Computed values

Task: estimate the PET-MAD-S 1.6 (machine-learned potential) result for cubic perovskite CsSnBr₃ (biaxial ε∥ = +1.2%, (111) plane).
Answer: strain energy per atom 0.887 meV per atom and mean biaxial stress (tension positive) 0.302 GPa

Q: What does DFT (PBEsol) give for K₁₀N₃I (P6̄m2) (under uniaxial strain of +3.6% in the [0001] direction)?
A: The strain energy per atom is 3.552 meV per atom and the uniaxial stress σ (positive in tension) is 0.780 GPa.

Task: estimate the PET-OMAD-S+D3(BJ) (machine-learned potential) result for wurtzite AlN (P6₃mc) (biaxial ε∥ = -1.5%, (0001) plane).
Answer: strain energy per atom 7.077 meV per atom and mean biaxial stress (tension positive) -7.512 GPa

Task: estimate the DFT (PBEsol) result for K₅AgS₃ (P6̄2m) (biaxial ε∥ = +1.5%, (0001) plane).
Answer: strain energy per atom 2.400 meV per atom and mean biaxial stress (tension positive) 0.817 GPa

Q: What does SevenNet-0 (machine-learned potential) give for Ba₂HfRuO₆ (P4/mmm) (biaxial ε∥ = +1.6%, (001) plane) (remark: not the ground state)?
A: The strain energy per atom is 6.091 meV per atom and the mean biaxial stress (tension positive) is 4.198 GPa.

Q: What does rigid-ion Morse (force field) give for BaCaTi₂O₆ (Pmm2) (+4.5% uniaxial deformation along [010], cell otherwise fixed) (remark: doubtful)?
A: The strain energy per atom is 15.89 meV per atom and the uniaxial stress σ (positive in tension) is 8.620 GPa.

Q: What does GFN1-xTB (tight binding) give for Ti₃V₂N₅ (Immm) (under uniaxial strain of -1.5% in the [100] direction)?
A: The strain energy per atom is 1.307 meV per atom and the uniaxial stress σ (positive in tension) is -3.803 GPa.

Task: estimate the DFT (PBEsol) result for MoCrC₂ (P6₃/mmc) (biaxial ε∥ = -1%, (0001) plane).
Answer: strain energy per atom 4.273 meV per atom and mean biaxial stress (tension positive) -7.212 GPa

Task: estimate the MACE-MPA-0+D3(BJ) (machine-learned potential) result for fluoroperovskite CsCaF₃ (biaxially strained by +2% in the (001) plane, cell otherwise fixed).
Answer: strain energy per atom 5.241 meV per atom and mean biaxial stress (tension positive) 2.113 GPa

Task: estimate the PET-OMat-S (machine-learned potential) result for monoclinic Sr₂ZnWO₆ (biaxial ε∥ = +1.5%, (001) plane).
Answer: strain energy per atom 2.554 meV per atom and mean biaxial stress (tension positive) 2.034 GPa

Q: What does PBEsol+U give for Ba₂TiSnO₆ (Amm2) (under uniaxial strain of +1.6% in the [001] direction)?
A: The strain energy per atom is 2.186 meV per atom and the uniaxial stress σ (positive in tension) is 3.175 GPa.

Q: What does PET-OMAD-S (machine-learned potential) give for tetragonal BaTiO₃ (P4mm) (biaxial ε∥ = -1.5%, (001) plane)?
A: The strain energy per atom is 5.025 meV per atom and the mean biaxial stress (tension positive) is -4.174 GPa.

Q: What does DFT-LDA give for ordered In₀.₅Ga₀.₅Se (P3̄m1) (biaxial ε∥ = +2.4%, (0001) plane)?
A: The strain energy per atom is 8.152 meV per atom and the mean biaxial stress (tension positive) is 2.096 GPa.

Task: estimate the GFN1-xTB (tight binding) result for WMoS₂Se₂ (P6̄m2) (biaxial ε∥ = +1.5%, (0001) plane) (remark: doubtful: it relaxed to a cell whose proportions differ from the given one's by over 8%).
Answer: strain energy per atom 4.819 meV per atom and mean biaxial stress (tension positive) 2.762 GPa

Q: What does PET-OMAD-S (machine-learned potential) give for HfMoN₂ (P3̄m1) (under uniaxial strain of +1.5% in the [11̄00] direction)?
A: The strain energy per atom is 2.285 meV per atom and the uniaxial stress σ (positive in tension) is 4.563 GPa.

Task: estimate the PET-OMat-S (machine-learned potential) result for CeOTe (P3m1) (+0.8% biaxial strain in the (11-20) plane).
Answer: strain energy per atom 0.415 meV per atom and mean biaxial stress (tension positive) 0.339 GPa

Q: What does GFN1-xTB (tight binding) give for Co2NiSi6 (P-3m1) (+3.6% shear strain between [1-100] and [11-20])?
A: The strain energy per atom is 2.409 meV per atom and the shearing stress is 1.512 GPa.

Q: What does DFT-LDA give for Mg2TiGeO6 (R3) (-1% biaxial strain in the (0001) plane)?
A: The strain energy per atom is 2.917 meV per atom and the mean biaxial stress (tension positive) is -4.488 GPa.

Q: What does MACE-MPA-0 (machine-learned potential) give for IrPtGeSi (P21/m) (-4.5% uniaxial strain along [010])?
A: The strain energy per atom is 13.23 meV per atom and the uniaxial stress σ (positive in tension) is -5.902 GPa.

Q: What does MACE-MPA-0 (machine-learned potential) give for Co₄Al₃Fe (P4/mmm) (biaxial ε∥ = +3%, (100) plane)?
A: The strain energy per atom is 18.57 meV per atom and the mean biaxial stress (tension positive) is 8.285 GPa.

Q: What does GFN1-xTB (tight binding) give for NbW₆ (Fmmm) (-3% uniaxial deformation along [100], cell otherwise fixed)?
A: The strain energy per atom is 20.04 meV per atom and the uniaxial stress σ (positive in tension) is -13.43 GPa.

Task: estimate the SevenNet-l3i5 (machine-learned potential) result for PdNiGe2 (Pmn21) (+0.75% biaxial strain in the (001) plane).
Answer: strain energy per atom 0.604 meV per atom and mean biaxial stress (tension positive) 0.856 GPa

Task: estimate the DFT-LDA result for GeGa₂Te₄ (R3̄m) (biaxial ε∥ = +2.4%, (0001) plane) (remark: doubtful).
Answer: strain energy per atom 7.444 meV per atom

Q: What does DFT (PBE) give for M-type LuTaO₄ (C2/c) (biaxial ε∥ = -1.5%, (010) plane) (remark: doubtful)?
A: The strain energy per atom is 6.824 meV per atom.

Task: estimate the MACE-MPA-0+D3(BJ) (machine-learned potential) result for MgCd2ZnTe4 (Cm) (+4.5% shear strain between [100] and [010]).
Answer: strain energy per atom 1.738 meV per atom and shearing stress 0.380 GPa

Task: estimate the GFN1-xTB (tight binding) result for Sn2GeSi7 (Cm) (+1% biaxial strain in the (010) plane).
Answer: strain energy per atom 2.176 meV per atom and mean biaxial stress (tension positive) 1.395 GPa

Q: What does r2SCAN meta-GGA give for Ba₂ZrTiO₆ (P4/mmm) (under uniaxial strain of -0.8% in the [110] direction)?
A: The strain energy per atom is 0.830 meV per atom and the uniaxial stress σ (positive in tension) is -2.149 GPa.

Q: What does GFN1-xTB (tight binding) give for Ti₄VN₅ (R3̄m) (biaxial ε∥ = +1.5%, (112̄0) plane)?
A: The strain energy per atom is 4.241 meV per atom and the mean biaxial stress (tension positive) is 4.963 GPa.

Q: What does PET-OMAD-S+D3(BJ) (machine-learned potential) give for rutile HfO₂ (P4₂/mnm) (under uniaxial strain of +3.6% in the [100] direction)?
A: The strain energy per atom is 6.012 meV per atom and the uniaxial stress σ (positive in tension) is 4.826 GPa.

Task: estimate the rigid-ion Morse (force field) result for ordered Mg₀.₅Zn₀.₅O (P3m1) (biaxially strained by +1% in the (0001) plane, cell otherwise fixed).
Answer: strain energy per atom 2.261 meV per atom and mean biaxial stress (tension positive) 2.998 GPa

Q: What does r2SCAN meta-GGA give for ZrGeO₄ (I4̄m2) (biaxial ε∥ = +3%, (110) plane)?
A: The strain energy per atom is 15.32 meV per atom and the mean biaxial stress (tension positive) is 6.801 GPa.

Task: estimate the GFN1-xTB (tight binding) result for zinc-blende AlP (biaxially strained by +2% in the (001) plane, cell otherwise fixed).
Answer: strain energy per atom 7.652 meV per atom and mean biaxial stress (tension positive) 2.759 GPa